Simulation summary

Zr2WAu [#123] | DFT (PBEsol) | elastic stiffness constant C13: 129.6 GPa | elastic stiffness constant C33: 184.9 GPa | elastic stiffness constant C44: 56.72 GPa | ν (Hill average): 0.360 | speed of sound (longitudinal, polycrystalline): 4.251 km s⁻¹ | S-wave velocity of the polycrystalline material: 1.988 km s⁻¹
Pb5GeO8 [P-1] | LAK (remark: doubtful) | electron effective mass: 1.36 m_0